DFT results

Task: estimate the DFT-PBEsol result for rock salt AlN with Sr on 4.17% of the cation sites and Si on 4.17% of the cation sites (stress-free, one quasi-random Al44Sr2Si2N48 cell) (remark: the same calculation in r2SCAN+rVV10 missed its lab check).
Answer: relative energy with respect to the wurtzite phase 316.4 meV per formula unit

Q: What does PBE0-D3(BJ)//ωB97X-D3(BJ) give for the gas-phase insertion WH2Cp2 + GeH2 → WH(GeH3)Cp2 (remark: the same calculation in ωB97M-V missed its lab check on transition metals' reaction enthalpies)?
A: The 298 K reaction enthalpy is -214.8 kJ mol⁻¹.

Task: estimate the DFT (r2SCAN) result for a defect pair of a hydrogen interstitial defect and an oxygen vacancy defect in zircon-type ZrSiO<sub>4</sub> (q = -3) (remark: such values missed their lab check).
Answer: O 1s BE shift vs. defect-free bulk in the initial-state approximation (single atom 4.3 Å from the defect centre, higher-valued of 2 environments at this distance) -1.49 eV

Q: What does LAK on r2SCAN geometries give for InAlP<sub>2</sub> in space group P-4m2 doped to 3.4×10²⁰ cm⁻³ with Ge on the P sublattice (1.56% of sites) (neutral dopants arranged periodically in an ordered alloy, fixed undoped r2SCAN cell, without spin-orbit interaction) (remark: not checked against measurements; one dopant per cell can't show mixed charge states)?
A: The free carriers per dopant in the host bands is 0.00.

Q: What does PBE0-D3(BJ)//ωB97X-D3(BJ) give for the gas-phase dissociative ionization e⁻ + GaH2(NMe2) → GaH2 + NMe2⁺ (rearranged) + 2 e⁻ (remark: not checked against measurements)?
A: The 0 K thermochemical threshold energy is 9.18 eV.

Q: What does ωB97M-V//ωB97X-D3(BJ) give for gaseous BCl(iPr-amd) (name: chloro(N,N'-diisopropylacetamidinato)boron) (remark: not checked against measurements)?
A: The AEA is 0.60 eV.

Q: What does DFT (r2SCAN) give for N_O near the interface of SiO<sub>2</sub> with the polar (0001) and (000-1) faces of 4H-SiC (d = 0.9 Å into a-SiO<sub>2</sub> from interface 1, 4H-SiC(0001) Si face / a-SiO<sub>2</sub>, 2 Si nearest neighbors) (remark: one site in one model; shallow levels aren't counted)?
A: The trap charge state in equilibrium with E<sub>F</sub> at E<sub>v</sub> of 4H-SiC is 0.00 e and the q(E<sub>F</sub> = E<sub>C</sub>), 4H-SiC is -1 e.

Task: estimate the optB88-vdW on rev-vdW-DF2 geometries result for an ordered monolayer of the carboxylic acid C3H6O2 (R-COOH → RCOO* + ½ H2, R = ethyl) on clean Rh(111) (Γ = 4.6 molecules nm⁻², 2/cell) (remark: not checked against measurements; noisy by about 0.05 eV).
Answer: bare-surface work function Φ<sub>0</sub> 5.47 eV

Task: estimate the LAK ΔSCF on r2SCAN geometries result for an In atom (with a share of the trapped electrons; neighbours O at 2.11, 2.16 and 2.39 Å; nearest metal In at 3.10 Å; 3.88 Å from the defect) at an O vacancy holding one H (charge -1; as H on metal; the missing O was bonded to 2 In and 2 Zn; nearest metals Zn at 1.9 Å, In at 2.1 Å, Zn at 2.4 Å, In at 2.5 Å and Zn at 2.9 Å) in amorphous indium zinc oxide with an atomic In:Zn ratio of 1:2 (remark: not checked against measurements; a learned potential made the glass; it may ionize in a larger cell; metals trap two of the electrons, and in HSE06 such forms are almost never as stable as charge +1; includes a lasting rearrangement of the glass; without the cell's charged background, about 0.2 eV higher per unit of positive charge).
Answer: core-electron binding energy shift ΔCEBE of In 3d from the In mean in the defect-free film -0.62 eV

Q: What does DFT-PBEsol give for the band of the O-H stretch of OH bonded to Hf and Si (one mode per cell) at the reacting site before the step Hf-O-H* + SiH(NMe2)3 → Hf-O-SiH(NMe2)2* + HNMe2 (earlier: HfCl4 binds at O-H and loses Cl as HCl, then H2O replaces the grafted group's Cl with OH, releasing HCl (three times)) on α-cristobalite SiO2(101) with 4.9 single silanols per nm² (1.6 nm² cell) (remark: not checked against measurements)?
A: The IR intensity per cell with the field normal to the surface is 23 km/mol.

Task: estimate the rev-vdW-DF2 result for the cyclo[CH<sub>2</sub>CH<sub>2</sub>CH<sub>2</sub>CH<sub>2</sub>CH](a) → cyclo[CH<sub>2</sub>CH<sub>2</sub>CH<sub>2</sub>CHCH](a) + H(a) step on a Mo<sub>5</sub>Si<sub>3</sub>(110) slab with Si termination (remark: not checked against measurements).
Answer: ΔE of reaction with adsorbates at infinite separation -0.58 eV

Q: What does r2SCAN on HSE06 geometries give for a defect pair of a gallium-for-hafnium substitution and an aluminum-for-hafnium substitution in HfZrO<sub>4</sub> in Pc, No. 7 (polar orthorhombic phase, Hf and Zr in alternate (001) planes, charge -1, spin 1/2, about C1 symmetry, nucleus: Ga with 4 O at 1.90 to 1.96 Å, part of the defect, 2.76 Å from the atom with the most spin) (remark: this charge is never the stable one; the isotropic part lacks core polarization; in a test radical the isotropic part was over 25% off the all-electron value)?
A: The isotropic hyperfine parameter a(⁶⁹Ga) is -14.9 MHz and the b(⁶⁹Ga) (axial hf term, A∥ = a + 2b) is 0.39 MHz.

Q: What does PBEsol at r2SCAN's lattice give for As on B's site next to interstitial H in cubic BAs in F-43m (charge +1, C3v symmetry, local vibrational mode: the highest of 2, mainly a stretch of As-H) (remark: the cell may be too small)?
A: The vibrational wavenumber in the harmonic approximation using a cell with 64 sites and a single k point is 1909 1/cm.

Q: What does r2SCAN+rVV10 give for the RuO<sub>2</sub>/o-Hf<sub>0.5</sub>Zr<sub>0.5</sub>O<sub>2</sub>/RuO<sub>2</sub> stack in short circuit ((001)-oriented Pca2_1 film, O-terminated (100) electrodes) (8 cation planes thick, ordered alloy, rutile RuO2 strained to fit the film, abrupt single-domain model, polarization counted from cubic fluorite, with 1/2 N added for each outermost cation at its top interface, polarized toward the top interface, planes counted from the interface that the polarization points away from) (remark: not checked against measurements)?
A: The LDOS at E<sub>F</sub> (cation plane 1) is 0.052 per eV per cation, the LDOS at E<sub>F</sub> (cation plane 2) is 0.0033 per eV per cation, the LDOS at E<sub>F</sub> (cation plane 3) is 0.00044 per eV per cation, the LDOS at E<sub>F</sub> (cation plane 4) is 3.3e-05 per eV per cation, the LDOS at E<sub>F</sub> (cation plane 5) is 1.8e-05 per eV per cation and the LDOS at E<sub>F</sub> (cation plane 6) is 0.00016 per eV per cation.

Q: What does rev-vdW-DF2//r2SCAN+rVV10 give for hexafluorobutadiene adsorbed on hydroxylated β-Ga2O3(010), with 5.8 terminal OH and 5.8 bridging OH per nm² (coverage 0.73 per nm², intact) (remark: not checked against measurements)?
A: The adsorption energy (negative if bound) is -0.46 eV.

Q: What does HSE06 on r2SCAN geometries give for an In atom (bonded to 4 O and 1 H; to 5 O without the defect; 1.87 Å from the defect) at an O vacancy holding two H (charge 0; as two H on metals; the missing O was bonded to 3 In and 1 Zn; nearest metals In at 1.7 Å, Zn at 2.3 Å, In at 2.4 Å, In at 2.7 Å and In at 3.6 Å) in amorphous indium zinc oxide with an atomic In:Zn ratio of 1:3 (remark: such values missed their lab check, which had only other elements; a learned potential made the glass; the sign means little, as η is near 1)?
A: The C_Q (e²qQ/h) of ¹¹⁵In is -258 MHz.

Task: estimate the r2SCAN+rVV10 on rescaled rev-vdW-DF2 geometries result for inward diffusion of S at the Al/Co-terminated CoAl(110) surface (1.5 S atoms/nm², from its most stable site on the surface to that 2.15 to 4.3 Å deep) (remark: not checked against measurements; the slab may have a lower magnetic state; the saddle leads to a state with a displaced host atom).
Answer: energy barrier for the entire pathway, neglecting zero-point vibrational energy 8.75 eV

Task: estimate the LAK on r2SCAN geometries result for GaN (P63mc) with Y on 1.39% of the Ga sites (6.1×10²⁰ cm⁻³) (periodic array of neutral dopants, at the undoped r2SCAN lattice, no spin-orbit coupling) (remark: not checked against measurements).
Answer: free carriers per dopant in the host bands 0.00

Q: What does PBE0-D3(BJ) on r2SCAN+rVV10 geometries give for the reaction Si-OH + H2S → Si-SH + H2O of one molecule with one Si-OH bond in amorphous SiO2 with one OH group to six Si (modelled as Si36O75H6) (at one 1.62 Å bond picked as typical, with the attacked Si bonded to 4 O, and the leaving O to 1 H and 1 Si at an angle of 114° to the bond) (remark: the glass is a bond-switching model)?
A: The computed band gap E<sub>g</sub> at Γ of the pristine host (no molecule present) is 8.18 eV, the computed supercell band gap at Γ with the unreacted molecule nearby is 6.54 eV and the computed supercell band gap at Γ in the product state is 6.53 eV.

Q: What does DFT (r2SCAN) give for cubic HfN in Fm-3m, No. 225 (stretched along [110], otherwise unconstrained) (remark: this method missed its lab check; in r2SCAN an instability sets in before the peak)?
A: The ideal strength in tension (first peak of the true stress vs. strain curve) is 47.9 GPa and the theoretical strength as a fraction of the modulus of elasticity E is 0.123.

Q: What does PBE0-D3(BJ)//ωB97X-D3(BJ) give for the reactant complex of the gas-phase protolysis Al(CH3CH(CH3)O)(CH3)2 + CH3SH → Al(CH3S)(CH3)2 + CH3CH(CH3)OH (total electron spin 0) (remark: not checked against measurements)?
A: The H<sub>rel</sub> (298 K, separated reactants as zero) is -61.4 kJ mol⁻¹.

Task: estimate the DFT (r2SCAN) result for a Ga atom (bonded to 5 O at 1.84 to 2.12 Å) in amorphous gallium zinc oxide with an atomic Ga:Zn ratio of 5:1 (no defects, quench #5) (remark: such values missed their lab check; a learned potential made the glass).
Answer: ⁷¹Ga quadrupolar coupling constant C_Q -23.5 MHz and η (EFG) 0.81

Task: estimate the PBEsol on r2SCAN geometries result for the recoil ejection of HfF5 from the surface of fluorinated monoclinic HfO2(-111), with 18.3 F per nm² (kick along the outward normal to the group HfF5 as a whole with ligands that it shared with its neighbours, which has 3 Hf-O and 7 F-Hf bonds to the surface and whose Hf lies 1.78 Å below the highest atom, 1.31 nm² cell at 0 K) (remark: not checked against measurements).
Answer: neutral HfF<sub>5</sub> removal energy at frozen geometry 18.27 eV

Q: What does HISS give for extra F atom at an interstitial site near the amorphous Al<sub>2</sub>O<sub>3</sub>/amorphous InGaZn<sub>4</sub>O<sub>7</sub> interface (5.3 Å deep in the amorphous Al<sub>2</sub>O<sub>3</sub> measured from interface #1, number of Al bonds 2 for charge +1 e and 1 for charge -1 e) (remark: one site in one model; a metastable level in HSE06; includes a wider rearrangement of the stack; involves a charge at which the stack's own anions bond to each other; the same calculation in HSE06 missed its lab check)?
A: The E(+1/0) − E<sub>V</sub>, with E<sub>V</sub> of amorphous InGaZn<sub>4</sub>O<sub>7</sub> is 1.44 eV.